DFT results

1. C4Cr3NbTa4 [No. 6]: DFT (r2SCAN) lattice parameter a 4.722 Å, lattice parameter b 3.032 Å, unit cell dimension c 10.38 Å, ρ_calc 11.43 g/cm^3, nearest-neighbor distance averaged over all atoms 2.061 Å, conventional unit-cell parameter β 92.80 deg
2. CMgSeSi [No. 160], on the lattice of MgGeCSe: DFT-PBEsol (remark: doubtful) mean distance between the Si site and its first-shell neighbors 1.713 Å
3. ordered PtGe0.5Si0.5 [No. 123], at 4 GPa: DFT-PBE lattice parameter a 2.998 Å, ρ_calc 13.26 g/cm^3, nearest-neighbor distance averaged over all atoms 2.646 Å, minimum first-shell distance around Pt 2.560 Å, ΔV/V_0 -3.041 %
4. Cd2SeTe [P3m1]: revPBE formation energy from the elements -0.55 eV per atom
5. Ge2HfPt [No. 31], +1% biaxial strain in the (001) plane: DFT-PBE mean atomic volume 18.4 A^3/atom
6. ZnSnSb2 [I-42d], +2.4% biaxial strain in the (001) plane: HSEsol (remark: doubtful: the step to a band edge, which was taken from another method's bands, may not hold here) calculated band gap 0.00 eV; vs experimental value: unstrained ZnSnSb2 (chalcopyrite, I-42d): band gap 0.4 eV (298 K)
7. LuIn2AlO6 [R3]: SevenNet-l3i5 (machine-learned potential) bulk elastic modulus 159 GPa
8. ordered TaAs0.5P0.5 [No. 44], -3% biaxial strain in the (001) plane, other dimensions held: vdW-DF-C09 density of electronic states g(E) within roughly 0.2 eV on either side of the Fermi level 0.128 states/eV per atom, strain energy 49.98 meV per atom, mean in-plane stress σ_∥ (positive = tensile) -17.36 GPa
9. Mg3ZnSn2O8 [R-3m]: hybrid DFT (HSE06) calculated band gap 3.05 eV
10. GeSe, 2D sheet, +2.25% uniaxial strain along a shortest lattice vector: HSE06@PBE calculated minimum direct band gap 1.253 eV
11. ordered Mg0.375Zn0.625Te [No. 25], Pmm2 order with 54% unlike pairs: DFT (r2SCAN) harmonic average of the effective mass of holes over crystal directions 0.307 m₀
12. ordered Mg0.75Zn0.25O [No. 221], +1.2% uniaxial strain along [111]: DFT-PBEsol mean atomic volume 9.5 A^3/atom
13. ReIrCu2P6 [R-3], at 4 GPa: DFT-PBEsol calculated band gap 0.00 eV
14. C3Ge5 [No. 215], +2% uniaxial strain along [001]: PET-OMat-S (machine-learned potential) (remark: without LO-TO splitting) ω_max(Γ) 593 cm⁻¹
15. CdCu3O4 [No. 156]: PET-OMat-S (machine-learned potential) (remark: without LO-TO splitting) ω_max(Γ) 484 cm⁻¹
16. C3Ge3Si2 [No. 156]: DFT-PBEsol mean atomic volume 13.8 A^3/atom